Computed values

## GaAu2Mn(1 1 0) slab in Fm-3m, d_slab = 8.9 Å
HSE06 results
remark: doubtful: it includes the strain energy of another functional's geometry
surface energy: 0.70 J m⁻²

## Au3Pd2Ca2(1 1 0) slab in C2/m, d_slab = 12.0 Å
LDA results
remark: doubtful: it includes the strain energy of another functional's geometry
surface energy: 1.50 J m⁻²